Calculated properties

formula  space group  system  functional  remark  result  expt.
Zr6CSb  R-3  -  HSE06  -  enthalpy of formation -0.51 eV/atom  -
C₂F₆Br₅SeTa  Cmc2₁, orthorhombic  -  rVV10  doubtful  CBM effective mass 2.96 m0  -
Fe₃GaZn₂  P4/mmm, tetragonal  -  PBEsol  doubtful  near-Fermi-level density of states (DOS, window half-width ≈ 0.2 eV) 0.875 states/eV per atom; spin polarization around the Fermi energy -57.87 %; MCA energy (positive for easy-axis anisotropy) -0.005 meV/atom; MAE per unit volume (positive for easy-axis anisotropy) -0.072 MJ/m³  -
P₄SO₆  P2₁/c, monoclinic  pressure: 2 GPa  r²SCAN+rVV10  -  volume 14.2 A^3/atom  -
PtInSi  P4/nmm, tetragonal  +1.5% [110] uniaxial strain  MACE-MPA-0 (machine-learned potential)  -  E(ε) − E(0) 0.897 meV/atom; uniaxial stress (tension positive) 1.013 GPa  -
B19 VPt  -  pressure: 10 GPa  TPSS  -  theoretical bandgap 0.00 eV  -
Li₃AsSSe₃  Cm, monoclinic  ordered Cm structure with 50% unlike-atom pairs  PBEsol  -  volume 22.4 A^3/atom  -
Ti₂Cr₂C₃  C2/m, monoclinic  -  r2SCAN  -  enthalpy of formation -0.54 eV/atom  -
GaB₃N₄  Imm2, orthorhombic  -  r²SCAN+D4  -  theoretical minimum direct band gap 2.578 eV  -
Mg2VO3  P-3m1  -  r2SCAN  doubtful: a missing or small moment may come from starting with too little spin, or none  near-Fermi-level density of states (DOS, window half-width ≈ 0.2 eV) 0.286 states/eV per atom  -
orthorhombic Bi2Se3  Pnma  +1.5% biaxial strain in the (001) plane, other dimensions held  HSE06  -  theoretical bandgap 1.44 eV  unstrained Bi2Se3 (tetradymite, R-3m): band gap 0.27 eV (298 K)
ordered GaP₀.₂As₀.₆Sb₀.₂  Imm2, orthorhombic  -  MS-PBEl  -  hole conductivity effective mass (directional harmonic mean) 0.085 m0  -